r2SCAN meta-GGA gives a (20-1) slab of Al3Co2La3 (#12) (La termination above Al and, on the other side, La termination above La and Al) a mean surface energy of 1.02 J/m² and a mean tensile surface stress averaged over directions of 1.0 N/m. r2SCAN meta-GGA gives a (101) slab of InRu2Y2 (#71) (In termination above Y and, on the other side, Y termination above 2 Ru) a mean surface energy of 1.55 J/m² and a mean tensile surface stress averaged over directions of 2.2 N/m.